DFT results

Compound	Symmetry	System	Functional	Remark	Result
yttrium tantalum oxide YTaO4	P2_1/c	(010) surface plane, 9.9 Å film	GGA-PBEsol	-	electron affinity 3.77 eV
ordered Mg0.25Zn0.75	P6_3/mmc	-	PET-OMAD-S (machine-learned potential)	doubtful: the cell and its end members may not have kept one structure	energy of mixing from Mg and Zn in the P63/mmc structure -65.42 meV/atom
Ag2Ta8O21	C2/m	neutral Ta vacancy (site 1 of 4), 31-atom cell	r²SCAN	doubtful: the cell, or its vacuum, may be too small for this result	mean outward shift of the defect site's first shell of neighbours 0.310 Å; largest shift of a host atom 0.534 Å
rubidium aluminum hafnium oxide RbAlHf2O6	P4/mmm	-	GGA-PBE	-	volume 14.6 Å³ per atom
ordered Sn1.5Ge1.5PN3	P-6	-	GGA-PBEsol	-	formation energy 0.22 eV per atom
Si2N2O	-	(110) film, about 9 Å thick, with As for the outermost N	PW91	-	ionization energy 5.45 eV
ordered W0.5Mo0.5PCl	P3m1	-	B3LYP	-	calculated widest gap near the Fermi level 1.541 eV; calculated gap between filled and empty levels 1.541 eV
GaSb	-	(110) film, about 9 Å thick, with N for the outermost Sb	LDA	-	work function 5.07 eV